First-principles data

RPBE run on hcp Co in P63/mmc, Re on Co's site (remark: this method missed its lab check) finished: ΔEf at a hydrostatic volume change ΔV/V0 = -1.5% = 52 meV, ΔEf at a hydrostatic volume change ΔV/V0 = +1.5% = -49 meV, E_f(ε) − E_f(0) for biaxial strain ε = -2% in the (001) plane = 151 meV, E_f(ε) − E_f(0) for biaxial strain ε = +2% in the (001) plane = -128 meV, ΔEf at -1% strain under uniaxial stress along [100] = 21 meV, ΔEf at +1% strain under uniaxial stress along [100] = -18 meV
r2SCAN+rVV10 run on polar orthorhombic (Pca21) Hf0.5Zr0.5O2 with Ca on 3.12% of the cation sites and compensating vacancies on 1.56% of the O sites, (111) film at -1% biaxial strain, one quasi-random Zr16Hf15CaO63 cell, uniform polarization reversal through the tetragonal structure finished: saddle-point volume per cation site = 33.40 Å^3, theoretical band gap (at the transition state) = 4.30 eV
DFT (PBEsol) run on wurtzite-structure AlN containing 16.7 at.% lithium and 16.7 at.% tantalum relative to total cations, stress-free, one quasi-random Al32Li8Ta8N48 cell, single domain (remark: not checked against measurements) finished: C11 = 266 GPa, C12 = 134 GPa, C13 = 118 GPa, C33 = 119 GPa, C44 = 99 GPa
PBEsol + Boltzmann transport run on orthorhombic Ni3Sb in No. 59, with the a axis shorter than b (remark: the same calculation in r2SCAN missed its lab check) finished: electrical resistivity due to phonon scattering at 295 K, current along a = 8.39 micro-ohm cm, phonon-limited electrical resistivity along b at 295 K = 15.0 micro-ohm cm, c-axis phonon-limited resistivity at 295 K = 11.3 micro-ohm cm, phonon-limited electrical resistivity at 295 K, averaged over directions = 10.9 micro-ohm cm
HSE06 on r2SCAN geometries run on amorphous In-Ga-Zn oxide (In:Ga:Zn = 1:3:6), Zn atom (bonded to 4 O; to 5 O without the defect; 3.51 Å from the defect) at an O vacancy holding one H (charge -1; as H on metal; the missing O was bonded to 1 Ga and 3 Zn; nearest metals Zn at 1.4 Å, Zn at 1.4 Å, Zn at 1.6 Å, Zn at 3.4 Å and Zn at 3.4 Å) (remark: such values missed their lab check; a learned potential made the glass; metals trap two of the electrons, and in HSE06 such forms are almost never as stable as charge +1) finished: ⁶⁷Zn quadrupole coupling C_Q (eQV_zz/h) = -27.4 MHz
r2SCAN meta-GGA run on InGaZnO4 in the amorphous phase, Ga atom (bonded to 5 O; 2.33 Å from the defect) at interstitial H (charge -1; as a hydroxyl; nearest metals Ga at 2.3 Å, In at 2.8 Å, In at 2.9 Å, In at 3.2 Å and In at 3.3 Å) (remark: such values missed their lab check; a learned potential made the glass; it may ionize in a larger cell; metals trap two of the electrons, and in HSE06 such forms are almost never as stable as charge +1) finished: ⁷¹Ga quadrupole coupling constant (C_Q) = -12.8 MHz, asymmetry parameter η of the electric field gradient tensor = 0.40
r2SCAN meta-GGA run on alpha-quartz SiO2 in P3221, interstitial Si, net spin 0 μB at charge +2 and 1 μB at charge +1, in a metastable form at charge +1 finished: configuration coordinate displacement ΔQ for the +2/+1 transition = 8.16 amu^½ Å, maximum displacement of any atom between the q = +2 and q = +1 geometries = 0.81 Å
r2SCAN ΔSCF on r2SCAN+rVV10 geometries run on (0001) face of beta-Si3N4 bearing 6.0 NH2 and 6.0 NH species per square nanometre, surface N atom (bonded to H and Si, and to Hf of the adsorbate; accepting an H bond from N; 0.1 Å above the adsorbate-free surface's top heavy atom) beside the adsorbed product of the step N-Hf(NH2)(NEtMe)2* + NH3 → N-Hf(NH2)2(NEtMe)* + HNEtMe (earlier: Hf(NEtMe)4 binds at N-H and loses NEtMe as HNEtMe, then NH3 replaces the grafted group's NEtMe with NH2, releasing HNEtMe), coverage 0.67 per nm² (remark: its lab check passed, but had no case like this; the product may have lower forms) finished: N 1s core-electron binding energy (CEBE) from the adsorbate-free substrate's vacuum level on a scale anchored to one measured line = 400.35 eV, ΔBE(N 1s) vs. the substrate peak = -0.07 eV, initial-state part of BE(N 1s) − BE(substrate N 1s) = -0.18 eV, final-state (screening) contribution to the N 1s binding energy shift from the substrate line = 0.11 eV
harmonic transition-state theory on r2SCAN+rVV10//rev-vdW-DF2 run on the reaction Ru(EtCp)(dmpd)* → Ru(cyclo[C(CHCH3)CHCHCHCH])(dmpd)* + H* on Ru(0001) precovered with 5.0 O per nm², 1.59 nm² cell, dmpd: 2,4-dimethylpentadienyl (remark: the same calculation in rev-vdW-DF2 missed its lab check on clean surfaces' barriers; the barrier may be too high, as the path starts above the reactants' lowest state; any barrier to entering the layer is left out; may be too fast, as any rise to the separated fragments isn't counted) finished: log10 of the probability of reaction per impinging gas molecule at 300 °C, provided the layer does not block it = 0.0
r2SCAN on HSE06 geometries run on m-HfO2, molybdenum at an interstitial site, charge -3, spin 1/2, about C1 symmetry, nucleus: Mo with 4 O at 2.10 to 2.23 Å and 6 Hf at 2.55 to 2.75 Å, part of the defect and with the most spin (remark: not checked against measurements; this charge is never the stable one) finished: ⁹⁵Mo quadrupolar coupling constant CQ = -7.89 MHz
transition-state theory on r2SCAN+rVV10 run on single Ru adatom on the W(110) surface alloy with 25 at.% Ni in the outermost layer (remark: not checked against measurements; the added element's arrangement is assumed; the prefactor is assumed, and may be tenfold off) finished: single-path rate of place exchange between adatom and surface atom at 25 °C = 1.3e-10 s⁻¹, single-path rate of place exchange between adatom and surface atom at 100 °C = 3.9e-06 s⁻¹, single-path rate of place exchange between adatom and surface atom at 250 °C = 0.48 s⁻¹, single-path rate of place exchange between adatom and surface atom at 400 °C = 320 s⁻¹
r2SCAN meta-GGA run on alpha-Al2O3 in R-3c, Hf on Al's site, net spin 1 μB at charge 0 and 0 μB at charge -1 (remark: one vibration describes it poorly; such barriers missed their lab check, and real ones can be far lower) finished: classical electron capture barrier at charge 0 from the configuration coordinate diagram = 0.58 eV
r2SCAN meta-GGA run on cubic RuAl in No. 221, freestanding (110) thin film (t = 2.95 nm), 14 atomic layers, 300 K, current along [001], by projection on atomic spheres (remark: magnetic here, unlike the bulk, perhaps spuriously; functionals differ widely on its moments) finished: layer-resolved ballistic conductance fraction (layer 7 from the top, mixed Al–Ru plane) = 7.1 %
r2SCAN+rVV10 run on two adjacent S vacancies on the same face of suspended single-layer 1T-ZrS2 (remark: a shallow level, mostly set by the cell's size; depends on the cell's size; an unsure charge correction; such values missed their lab check) finished: E(+2/+1) - E_VBM = 1.02 eV, E_CBM - E(+2/+1) = 0.51 eV, charge-state transition energy E(+2/+1) on the absolute vacuum scale = -5.78 eV
RPBE//rev-vdW-DF2 run on H2(a) → 2 H(a), CoSi2(110), Co/Si termination (remark: not checked against measurements) finished: reaction energy relative to isolated adsorbed species, without coadsorbate interactions = -0.07 eV
optB86b-vdW on r2SCAN geometries run on orthorhombic MoN in No. 62, nickel diffusion via vacancies, on Mo's site, paired with a vacancy of Mo, axes b < c < a (remark: the same calculation in r2SCAN missed its lab check; the perfect host can distort, which makes this less sure) finished: activation energy of diffusion at a fixed vacancy concentration = 2.08 eV
scalar-relativistic r2SCAN run on an isolated pair of neutral In and Os atoms, lowest electronic state found, spin-unrestricted (remark: spin-contaminated, so the true ground state's may differ) finished: difference between the numbers of majority- and minority-spin electrons at 0.45 Å = 1, difference between the numbers of majority- and minority-spin electrons at 1.6 Å = 1
scalar-relativistic Hartree-Fock run on H–Sn pair (neutral atoms, isolated), lowest electronic state found, relative to the separate atoms (remark: not checked against measurements) finished: interaction energy at a separation of 0.05 Å = 9350.6 eV, interaction energy at a separation of 0.07 Å = 5838.1 eV, interaction energy at a separation of 0.1 Å = 3391.8 eV, interaction energy at a separation of 0.125 Å = 2344.1 eV, interaction energy at a separation of 0.15 Å = 1707.3 eV, interaction energy at a separation of 0.2 Å = 1015.7 eV
binary-encounter-Bethe (BEB) theory on Hartree-Fock orbitals with an ωB97M-V threshold run on gaseous Co(CO)(NO)(SMe2), name: carbonyl(dimethyl sulfide)(nitrosyl)cobalt (remark: not checked against measurements; its ionization threshold is unsure; Hartree-Fock's electronic state may differ from DFT's; spin-contaminated) finished: kiz (Maxwellian, Te = 2 eV) = 5.4e-16 m³/s, kiz (Maxwellian, Te = 3 eV) = 3.1e-15 m³/s, kiz (Maxwellian, Te = 5 eV) = 1.8e-14 m³/s, kiz (Maxwellian, Te = 10 eV) = 9.5e-14 m³/s
HSE06 on r2SCAN+rVV10 geometries run on tetragonal HfO2 (P42/nmc) whose O sites are 6.25% vacant, uncompensated, stress-free, Hf32O60 cell (remark: not checked against measurements; the tetragonal cell is distorted, and is tetragonal only on average) finished: theoretical band gap (counting any defect levels) = 1.30 eV
LAK ΔSCF on r2SCAN geometries run on non-crystalline In–Ga–Zn oxide with [In]:[Ga]:[Zn] = 3:2:1, Ga atom (with a share of the trapped electrons; neighbours O at 1.85, 1.89 and 1.92 Å; nearest metal In at 2.69 Å; 1.4 Å from the defect) at an O vacancy (charge 0; the missing O was bonded to 3 In and 1 Ga; nearest metals Ga at 1.4 Å, In at 1.8 Å, In at 2.3 Å, In at 2.9 Å and Ga at 3.7 Å) (remark: not checked against measurements; a learned potential made the glass; the structure isn't a minimum in HSE06) finished: XPS chemical shift ΔEb of the Ga 2p level relative to its mean in the defect-free film = -0.55 eV
r2SCAN meta-GGA run on amorphous In-Ga-O with In:Ga = 1:1, Ga atom (bonded to 5 O; 3.65 Å from the defect) at interstitial H (charge +1; as a hydroxyl; nearest metals In at 2.6 Å, In at 2.7 Å, Ga at 2.8 Å, In at 2.8 Å and Ga at 2.9 Å) (remark: not checked against measurements; a learned potential made the glass; without the cell's charged background, about 0.2 eV higher per unit of positive charge; with the core hole its sign may differ) finished: initial-state contribution to the Ga 1s binding energy shift from the average over Ga atoms in the defect-free film = 0.14 eV, defect-induced initial-state shift in the Ga 1s binding energy of the same atom = 0.05 eV
ωB97M-V/C-PCM//B3LYP-D4 run on the aqueous oxidation of the Si-Si bond of Si(OH)-Si under the dimer of a nine-atom cage cut from Si(100) and capped with H (a cluster model of silicon) by peracetic acid, 3 further explicit waters, etchant at 1 mol/L, multistep oxidation (remark: this method missed its lab check) finished: Gibbs free energy barrier at 25 °C (largest rise from the reactants or any preceding minimum) = 91.4 kJ/mol, log10 of the Eyring rate constant per bond (s⁻¹) at 25 °C and 1 M etchant = -3.2
ωB97M-V//ωB97X-D3(BJ) run on gas-phase dissociative ionization e⁻ + Ru(C6H6)(chd) → Ru(chd)⁺ + C6H6 + 2 e⁻, chd: 1,3-cyclohexadiene (remark: not checked against measurements) finished: 0 K thermochemical threshold energy = 9.09 eV
optB88-vdW//rev-vdW-DF2 run on reaction Rh(Me-amd)(CO)* → Rh(Me-amd)* + CO* on Rh(111), Me-amd: N,N'-dimethylacetamidinate (remark: this method puts whole depositions too far uphill) finished: reaction energy relative to isolated adsorbed species, without coadsorbate interactions = 0.65 eV
DFT (PBEsol) run on a single Ru adatom on one layer of pseudomorphic Ta on Mo(110) (remark: not checked against measurements; the added element's arrangement is assumed) finished: hopping diffusion barrier E_hop along the lowest-barrier direction = 0.721 eV
DD-PBE0 on HSE06 geometries run on anatase (TiO2), aluminum substitutional on titanium, charge 0, spin 1/2, about Cs symmetry, nucleus: Al with 6 O at 1.85 to 1.94 Å, part of the defect, 1.94 Å from the atom with the most spin (remark: a lower, rearranged state exists; the isotropic part lacks core polarization) finished: isotropic hyperfine parameter a for ²⁷Al = -16.7 MHz, ²⁷Al dipolar hyperfine coupling b (A∥ = a_iso + 2b) = 1.08 MHz
harmonic transition-state theory on r2SCAN+rVV10//rev-vdW-DF2 run on the reaction Al(C2H5)3Cl* + Ti(CH3)Cl2* → Al(C2H5)2Cl* + Ti(C2H5)(CH3)Cl2* on Al-terminated Al3Ti(110) (remark: the same calculation in rev-vdW-DF2 missed its lab check on barriers; may include the slab's own magnetism; the saddle is only one stage's, and another may be higher; the barrier may be too low, as DFT didn't follow the whole path; DFT didn't follow the whole path) finished: log10 of the forward rate constant in site⁻¹ s⁻¹ at 200 °C and unit coverages = 5.7, log10 of the forward rate constant in site⁻¹ s⁻¹ at 300 °C and unit coverages = 6.7, log10 of the forward rate constant in site⁻¹ s⁻¹ at 400 °C and unit coverages = 7.4
r2SCAN-D4/SMD//B3LYP-D4 with no outer waters and a literature proton hydration energy run on H⁺ release from C7H6N2 forming C7H5N2⁻ in aqueous medium, ligand, in any protonation state: benzimidazole (remark: the same calculation in ωB97M-V/SMD missed its lab check; the method's mean absolute error on like measurements is 3.4 log units) finished: acid dissociation constant (pKa) at 25 °C = 16.5
scalar-relativistic LDA run on an isolated pair of neutral Li and Nb atoms, lowest electronic state found, relative to the separate atoms (remark: not checked against measurements) finished: interaction energy at a separation of 0.35 Å = 776.9 eV, interaction energy at a separation of 0.4 Å = 556.5 eV, interaction energy at a separation of 0.45 Å = 404.4 eV, interaction energy at a separation of 0.5 Å = 298.4 eV, interaction energy at a separation of 0.6 Å = 171.1 eV, interaction energy at a separation of 0.7 Å = 103.9 eV
r2SCAN + Landauer transport run on Rh/Re/Rh trilayer of fcc Rh(111) and hcp Re(0001), the Re being 4 atomic planes thick, listed from the bottom up, strained by up to 1.7%, close-packed rows parallel, the two leads aligned (remark: this method missed its lab check on sharp joins of pure metals; an idealized interface; it has moments that may be an artifact; a lower structure may exist) finished: resistance-area product = 1.21 fΩ m², mean probability of electron backscattering at the interface = 72.6 %, G/A (Landauer) = 0.5991 ×10¹⁵ S/m²
HSE06 hybrid DFT run on argutite (GeO2), titanium substitutional on germanium, with the pure elements as reservoirs (remark: a hybrid suits this metal reservoir poorly; not checked against measurements) finished: ΔHf (EF = E_VBM + Eg/2) = -4.17 eV, preferred defect charge q with the electron chemical potential at mid-gap = 0.00 e, charge-state 0 formation energy (EF at the VB maximum) = -4.17 eV, charge-state -1 formation energy (EF at the VB maximum) = -0.59 eV